DFT results

2H-SiC [P63mc], +3% biaxial strain in the (0001) plane | PBEsol on HSE06 bands + SOC (remark: doubtful) | mean μ$_e$ in the strained plane at 300 K: 780.9 cm² V⁻¹ s⁻¹ | isotropically averaged hole mobility (T = 300 K): 479.1 cm² V⁻¹ s⁻¹ | average hole drift mobility in the plane of strain at 300 K: 214.9 cm² V⁻¹ s⁻¹ | μ$_h$ (300 K, perpendicular to the strained plane): 1007 cm² V⁻¹ s⁻¹; vs expt.: SiC (4H): electron mobility = 1000 cm²/(V s) (n-type, approximate); unstrained SiC (phase not stated): hole mobility = 115 cm²/(V s)